At the HSE06 level, MgGeZnSe₃ (No. 156) (remark: doubtful: it includes the strain energy of another functional's geometry) shows a formation energy per atom of -0.68 eV atom⁻¹.

At the r²SCAN level, ZrNb3Ru (R3m) shows a formation energy per atom of -0.15 eV atom⁻¹.

According to r²SCAN+rVV10, Ca₂MoRuO₆ (No. 12) (remark: doubtful: it includes the strain energy of another functional's geometry) has a formation energy per atom of -2.39 eV atom⁻¹.

According to HSE06, BaRh₃Sn₂ (No. 191) has a formation energy per atom of -0.74 eV atom⁻¹.

At the MACE-MPA-0 (machine-learned potential) level, ordered Rb₀.₅K₀.₅HI₂ (No. 97) (ordering with I422 symmetry, 33% of pairs unlike) shows a formation energy per atom of -0.89 eV atom⁻¹.

At the HSE06 level, Nb₃Cu (No. 223) shows a formation energy per atom of 0.12 eV atom⁻¹.

According to r²SCAN, GeSc₂S₄ (No. 12) has a formation energy per atom of -1.57 eV atom⁻¹.

According to PBEsol, ordered Mg₀.₄Hg₀.₂Zn₀.₄Se (No. 119) has a formation energy per atom of -0.78 eV atom⁻¹.

According to r²SCAN, BaSrPt₂Al₃ (No. 8) has a formation energy per atom of -0.85 eV atom⁻¹.

According to N12, Ga₃AlBSb₅ (No. 160) has a formation energy per atom of 0.08 eV atom⁻¹.

At the r²SCAN+rVV10 level, BaHg₂P₂ (No. 164) (remark: doubtful: it includes the strain energy of another functional's geometry) shows a formation energy per atom of -0.49 eV atom⁻¹.

At the r²SCAN level, PbSnZn₂Te₄ (No. 160) shows a formation energy per atom of -0.28 eV atom⁻¹.

According to PET-OMat-S (machine-learned potential), RbTiSe₂ (No. 15) has a formation energy per atom of -1.21 eV atom⁻¹.

According to vdW-DF3-opt1, ordered Sn₀.₃₇₅Si₀.₆₂₅ (No. 25) (remark: doubtful: it includes the strain energy of another functional's geometry) has a formation energy per atom of 0.15 eV atom⁻¹.

At the r²SCAN+D4 level, Yb₄Sb₂O (No. 139) (remark: doubtful: it includes the strain energy of another functional's geometry) shows a formation energy per atom of -2.09 eV atom⁻¹.

At the r²SCAN level, ScAsTe (No. 129) shows a formation energy per atom of -1.10 eV atom⁻¹.